Calculated properties

tetragonal KCu4S3 (potassium copper sulfide) (space group P4/mmm) | LDA | density of states within about 0.2 eV of the Fermi level 0.482 states/eV per atom
hexagonal S2Se2TiV (space group P-6m2) | rVV10 | density of states within about 0.2 eV of the Fermi level 0.419 states/eV per atom | spin polarisation near the Fermi level -52.24 % | shear modulus (Hill average) 18.73 GPa | Young's modulus (Hill average) 49.28 GPa | elastic constant C11 127.8 GPa | elastic constant C12 45.56 GPa
cubic ZnAg intermetallic (space group Fd-3m) | GGA-PBEsol | density of states within about 0.2 eV of the Fermi level 0.274 states/eV per atom
tetragonal Pt2VNiGe2 (platinum vanadium nickel germanide) (space group P-4m2) | PBEsol+SOC | density of states within about 0.2 eV of the Fermi level 0.972 states/eV per atom | largest spin moment on one atom 1.035 μB | largest orbital moment on one atom, in size 0.102 μB
cubic Fe3PtO (iron platinum oxide) (space group Pm-3m), spins parallel | PBEsol+SOC | density of states within about 0.2 eV of the Fermi level 0.888 states/eV per atom | largest spin moment on one atom 2.459 μB | largest orbital moment on one atom, in size 0.121 μB
Ga2As2Se3Te3 (space group P2/m), -0.5% uniaxial strain along [010] | HSE | density of states within about 0.2 eV of the Fermi level 0.291 states/eV per atom
Ta2Co7 (space group C2/m) | HSE | density of states within about 0.2 eV of the Fermi level 0.372 states/eV per atom | spin polarisation near the Fermi level -10.15 % | largest spin moment on one atom 2.042 μB
monoclinic RuFeP2 (ruthenium iron phosphide) (space group P21/m), +1% biaxial strain in the (001) plane, other dimensions held | GGA-PBEsol | density of states within about 0.2 eV of the Fermi level 0.473 states/eV per atom | spin polarisation near the Fermi level -31.79 % | largest spin moment on one atom 0.333 μB | mean in-plane stress, positive in tension 5.051 GPa
cubic WCo4Cu intermetallic (space group F-43m) | GGA-PBEsol | density of states within about 0.2 eV of the Fermi level 1.021 states/eV per atom
SmAg2Ge2 (space group I4/mmm) | WC | density of states within about 0.2 eV of the Fermi level 3.274 states/eV per atom | spin polarisation near the Fermi level 91.52 % | largest spin moment on one atom 5.584 μB
tetragonal AlAsInSb (space group P4/mmm) | r²SCAN | density of states within about 0.2 eV of the Fermi level 0.541 states/eV per atom | mean Fermi velocity 6.997 10⁵ m/s
monoclinic S4Te2VZr2 (space group Cm) | r2SCAN+SOC | density of states within about 0.2 eV of the Fermi level 0.391 states/eV per atom | largest spin moment on one atom 1.513 μB | largest orbital moment on one atom, in size 0.021 μB
Co3Ni2GeSi4 (space group Amm2) | GGA-PBEsol | density of states within about 0.2 eV of the Fermi level 0.668 states/eV per atom
HfPt (space group Pmma) | WC | density of states within about 0.2 eV of the Fermi level 0.780 states/eV per atom | mean Fermi velocity 4.374 10⁵ m/s
TaRuCu4 (space group F-43m) | GGA-PBEsol | density of states within about 0.2 eV of the Fermi level 0.633 states/eV per atom | shear modulus (Hill average) 86.91 GPa | Young's modulus (Hill average) 231.1 GPa | elastic constant C11 370.0 GPa | elastic constant C12 154.4 GPa | elastic constant C44 75.21 GPa
tetragonal Mn5AlSi4 (manganese aluminum silicide) (space group P4/mmm) | GGA-PBEsol (remark: doubtful: it relaxed to a cell whose proportions differ from the given one's by over 8%) | density of states within about 0.2 eV of the Fermi level 0.962 states/eV per atom | spin polarisation near the Fermi level -32.14 % | largest spin moment on one atom 1.424 μB